Li3Ga4 (space group P-4m2) by PBEsol with the coupling to phonons => electronic heat capacity coefficient γ_el 4.13 mJ/(mol K²)
LuRh2As2 (space group I4/mmm) by DFT-r2SCAN => E_form -0.79 eV atom⁻¹
TiNb10Cu (space group P4mm) by DFT-r2SCAN => logarithmic moment ω_log of the Eliashberg spectral function at the r2SCAN level 12.4 meV, intrinsic London penetration depth calculated with r²SCAN 55 nm, ξ_clean (r²SCAN) 11 nm, spread of SC gap Δ(k) over the FS, r2SCAN 27 %, electron–phonon coupling constant times mean square phonon energy in r2SCAN 385 meV², μ₀H_c(0 K) 370 mT
Sn4Bi3 (space group R-3m) by r²SCAN+rVV10 => calculated electronic band gap 0.00 eV